First-principles data

* Al (aluminum) [Fm3̄m, no. 225], N–N interstitial–interstitial complex, 108 atoms in the defect-free supercell: PBEsol on rescaled r2SCAN geometries (remark: not checked against measurements; takes r2SCAN's k-mesh correction, which is too large for this functional; the interaction reaches far, so further shells and periodic images may matter) binding energy (of the most stable configuration found, positive if they attract) 0.316 eV
* one Ti atom on free-standing monolayer h-BN with a four-atom hole (one N and its three neighbours) whose 6 rim atoms each carry one H: RPBE on r2SCAN+rVV10 geometries (remark: the same calculation in r2SCAN+rVV10 missed its lab check) binding energy (at its deepest site, against the free atom, positive if bound) 0.46 eV, energy relative to the free atom (at the transition state for passing through) 0.60 eV, energy relative to an adatom on the pristine sheet (at its deepest site) -0.09 eV, energy relative to an adatom on the pristine sheet (at the transition state for passing through) 0.97 eV
* one Au atom on a free-standing trigonal-prismatic (1H) MoS₂ monolayer lacking one S atom in the upper face and the S atom directly beneath it: HSE06+rVV10 on r2SCAN+rVV10 geometries (remark: the same calculation in r2SCAN+rVV10 missed its lab check) binding energy (at its deepest site, against the free atom, positive if bound) 3.17 eV, energy relative to the free atom (at the transition state for passing through) -0.09 eV, energy relative to an adatom on the pristine sheet (at its deepest site) -2.37 eV, energy relative to an adatom on the pristine sheet (at the transition state for passing through) 0.71 eV
* Cu (copper) [Fm3̄m, no. 225], P-S complex formed by replacing two Cu atoms with one P and one S, supercell of 108 sites, pair distance 4.44 Å, ideal sites 4.37 Å apart, 2 shared host neighbours: PBEsol on rescaled r2SCAN geometries (remark: the same calculation in r2SCAN missed its lab check on indium's pairs in Cu and Ag) binding energy (positive if they attract) -0.052 eV
* Ir (iridium) [Fm3̄m, no. 225], Al_Ir-C_i pair, 108-site supercell, pair separation 4.33 Å, 1 common host neighbor, C coordinated by 6 Ir: DFT (r2SCAN) (remark: not checked against measurements; the interaction reaches far, so further shells and periodic images may matter) binding energy (positive if they attract) 0.084 eV
* one K atom on free-standing pristine monolayer 1H-MoS2: HSE06+rVV10 on r2SCAN+rVV10 geometries (remark: the same calculation in r2SCAN+rVV10 missed its lab check) binding energy (at its deepest site, against the free atom, positive if bound) 1.91 eV, energy relative to the free atom (at the transition state for passing through) 8.42 eV
* one Ni atom on unsupported 1H-MoS₂ monolayer at 6% biaxial tensile strain with a closest pair of S vacancies split between the two faces: r2SCAN+rVV10 (remark: this method missed its lab check) binding energy (at its deepest site, against the free atom, positive if bound) 5.13 eV, energy relative to bulk Ni (at its deepest site) -0.28 eV, energy relative to an adatom on the pristine sheet (at its deepest site) -1.56 eV
* one molybdenum atom on free-standing monolayer 1H-WS₂ with oxygen in place of one sulfur of the upper face: RPBE on r2SCAN+rVV10 geometries (remark: the same calculation in r2SCAN+rVV10 missed its lab check; a lower state that displaces an atom of the sheet isn't counted) binding energy (at its deepest site, against the free atom, positive if bound) 1.15 eV, energy relative to an adatom on the pristine sheet (at its deepest site) -0.83 eV
* Pt on free-standing 1L h-BN with an H-passivated single-ring hexavacancy, one H on each of its 6 edge atoms: rev-vdW-DF2 on r2SCAN+rVV10 geometries (remark: the same calculation in r2SCAN+rVV10 missed its lab check; a lower state that displaces an atom of the sheet isn't counted) binding energy (at its deepest site, against the free atom, positive if bound) 1.98 eV, energy relative to an adatom on the pristine sheet (at its deepest site) -0.20 eV
* one Pd atom on free-standing pristine hexagonal bilayer SiO2: HSE06+rVV10 on r2SCAN+rVV10 geometries (remark: the same calculation in r2SCAN+rVV10 missed its lab check) binding energy (at its deepest site, against the free atom, positive if bound) 0.87 eV
* one Rh atom on free-standing graphene with a divacancy whose 4 rim atoms are each terminated by one H: rev-vdW-DF2 on r2SCAN+rVV10 geometries (remark: the same calculation in r2SCAN+rVV10 missed its lab check) binding energy (at its deepest site, against the free atom, positive if bound) 3.35 eV, energy relative to the free atom (at the transition state for passing through) -2.40 eV, energy relative to an adatom on the pristine sheet (at its deepest site) -1.58 eV, energy relative to an adatom on the pristine sheet (at the transition state for passing through) -0.63 eV
* one gold atom on free-standing monolayer 1H-MoTe₂ with one molybdenum vacancy: RPBE on r2SCAN+rVV10 geometries (remark: the same calculation in r2SCAN+rVV10 missed its lab check) binding energy (at its deepest site, against the free atom, positive if bound) 2.70 eV, energy relative to the free atom (at the transition state for passing through) -1.08 eV, energy relative to an adatom on the pristine sheet (at its deepest site) -2.06 eV, energy relative to an adatom on the pristine sheet (at the transition state for passing through) -0.44 eV
* Ru (ruthenium) [P6₃/mmc, no. 194], C–C interstitial–interstitial complex, 96-site cell, pair separation 2.75 Å, 2 common host neighbours, 6 Ru neighbours for each C: PBEsol on rescaled r2SCAN geometries (remark: not checked against measurements; may not be converged with the cell's size) binding energy (positive if they attract) -0.324 eV
* single Ta atom on freestanding 1H-WS₂ monolayer with two adjacent S column vacancies (four S atoms missing): rev-vdW-DF2 on r2SCAN+rVV10 geometries (remark: the same calculation in r2SCAN+rVV10 missed its lab check) binding energy (at its deepest site, against the free atom, positive if bound) 6.79 eV, energy relative to the free atom (at the transition state for passing through) -4.21 eV, energy relative to an adatom on the pristine sheet (at its deepest site) -4.55 eV, energy relative to an adatom on the pristine sheet (at the transition state for passing through) -1.97 eV
* free-standing defect-free H-phase WSe₂ monolayer with one Pd adatom, at 4% biaxial tensile strain: HSE06+rVV10 on r2SCAN+rVV10 geometries (remark: the same calculation in r2SCAN+rVV10 missed its lab check) binding energy (at its deepest site, against the free atom, positive if bound) 2.15 eV, energy relative to the free atom (at the transition state for passing through) 0.13 eV
* single Hf atom on freestanding 1H-MoS₂ monolayer with two adjacent S column vacancies (four S atoms missing): r2SCAN+rVV10 (remark: this method missed its lab check; a lower state that displaces an atom of the sheet isn't counted) binding energy (at its deepest site, against the free atom, positive if bound) 7.02 eV, energy relative to bulk Hf (at its deepest site) -0.34 eV, energy relative to an adatom on the pristine sheet (at its deepest site) -4.23 eV
* Re single atom on free-standing graphene with a V_C defect whose 3 nearest-neighbour atoms are substituted by N: rev-vdW-DF2 on r2SCAN+rVV10 geometries (remark: the same calculation in r2SCAN+rVV10 missed its lab check; a second code binds it more weakly; a lower state that displaces an atom of the sheet isn't counted) binding energy (at its deepest site, against the free atom, positive if bound) 4.67 eV
* CuAl₂ (copper dialuminide) [I4/mcm, no. 140], N-O interstitial pair, θ phase, 96-site supercell, N–O distance 4.93 Å, no common host neighbours, N coordinated by 4 Al and O by 4 Al: RPBE on rescaled r2SCAN geometries (remark: not checked against measurements) binding energy (positive if they attract) -0.014 eV
* one Ag atom on suspended single-layer 1T-PtS₂ with a closest-spaced pair of V_S, one per face: HSE06+rVV10 on r2SCAN+rVV10 geometries (remark: the same calculation in r2SCAN+rVV10 missed its lab check; the empty opening is metastable) binding energy (at its deepest site, against the free atom, positive if bound) 3.12 eV, energy relative to the free atom (at the transition state for passing through) -1.12 eV, energy relative to an adatom on the pristine sheet (at its deepest site) -1.92 eV, energy relative to an adatom on the pristine sheet (at the transition state for passing through) 0.08 eV
* single Fe atom on freestanding pristine monolayer 1H-TaS₂: RPBE on rev-vdW-DF2 geometries (remark: the same calculation in r2SCAN+rVV10 missed its lab check) binding energy (at its deepest site, against the free atom, positive if bound) 3.55 eV, energy relative to the free atom (at the transition state for passing through) -0.92 eV
* single Mo atom on freestanding monolayer h-BN with one B vacancy: rev-vdW-DF2 on r2SCAN+rVV10 geometries (remark: the same calculation in r2SCAN+rVV10 missed its lab check) binding energy (at its deepest site, against the free atom, positive if bound) 9.77 eV, energy relative to the free atom (at the transition state for passing through) -7.68 eV, energy relative to an adatom on the pristine sheet (at its deepest site) -9.51 eV, energy relative to an adatom on the pristine sheet (at the transition state for passing through) -7.42 eV
* one ruthenium atom on free-standing monolayer 1H-MoTe₂ with oxygen in place of one tellurium of the upper face: rev-vdW-DF2 on r2SCAN+rVV10 geometries (remark: the same calculation in r2SCAN+rVV10 missed its lab check) binding energy (at its deepest site, against the free atom, positive if bound) 4.71 eV, energy relative to the free atom (at the transition state for passing through) -2.84 eV, energy relative to an adatom on the pristine sheet (at its deepest site) -1.69 eV, energy relative to an adatom on the pristine sheet (at the transition state for passing through) 0.17 eV
* one Mo atom on free-standing monolayer 1H-MoSe2 with a vacancy of one Mo and all its six Se neighbours: HSE06+rVV10 on r2SCAN+rVV10 geometries (remark: the same calculation in r2SCAN+rVV10 missed its lab check; the empty opening is metastable) binding energy (at its deepest site, against the free atom, positive if bound) 6.43 eV, energy relative to the free atom (at the transition state for passing through) -5.29 eV, energy relative to an adatom on the pristine sheet (at its deepest site) -5.41 eV, energy relative to an adatom on the pristine sheet (at the transition state for passing through) -4.28 eV
* single Fe atom on freestanding monolayer h-BN with one N vacancy: rev-vdW-DF2 on r2SCAN+rVV10 geometries (remark: the same calculation in r2SCAN+rVV10 missed its lab check) binding energy (at its deepest site, against the free atom, positive if bound) 4.28 eV, energy relative to the free atom (at the transition state for passing through) -1.28 eV, energy relative to an adatom on the pristine sheet (at its deepest site) -3.99 eV, energy relative to an adatom on the pristine sheet (at the transition state for passing through) -0.99 eV